Calculated properties

Calculations on Rb2HgCl2F2 in I4/mmm with r2SCAN meta-GGA yield an electron density-of-states effective mass of 0.60 m_e, a hole DOS mass of 6.83 m_e, a smallest vertical gap to the next band up among states near the conduction band edge of 3.83 eV, a smallest principal value of the conduction-band effective mass tensor of 0.47 m_e, an electron effective mass in the heaviest direction of 0.69 m_e and a magnitude of the exchange splitting of the conduction band edge of 0.00 eV.

Calculations on an Ag2HgSiTe2S2(100) slab in C2 with the study of adsorption in HSE06 (starting from r2SCAN+rVV10's structures) yield a CO adsorption energy (HSE06) of -0.14 eV.

Calculations on Ra3Ru2O7 (radium ruthenium oxide) in I4/mmm with r2SCAN meta-GGA yield a ρ of 9.03 g/cc, a formation energy ΔEcp relative to the most competing phases of 42 meV/atom, an atomization energy per atom of 5.14 eV/atom and a total density of states (TDOS) at EF of 0.18 per eV per atom.

Calculations on GaAlAsP in R3m (elements: metals) with r2SCAN meta-GGA yield a formation energy E_f of the most favorable swap defect between two different elements of 0.07 eV.

Calculations on LaMgPdSi2 (lanthanum magnesium palladium silicide) in I-4m2 with r2SCAN+rVV10 yield a mean atomic volume of 19 Å³/atom.

With r2SCAN meta-GGA, we obtain for a (20-21) slab of Ba-Ni-Al compound BaNi2Al3 in P6/mmm (ISPIN = 1) (remark: perhaps lowered by a distortion) a surface formation energy of 0.6 J m⁻².

Calculations on La2AlGe3 (lanthanum aluminum germanide) in Imm2 with r2SCAN meta-GGA yield a mean formation energy of a set of vacancies of 0.41 eV.

Calculations on the (001) surface of TiTaSe in P4/nmm with r2SCAN+rVV10 yield a workfunction of 4.1 eV.

Calculations on LiSbS in P4/nmm with HSE06+D3 yield a net spin moment of 0.0 μ_B/atom.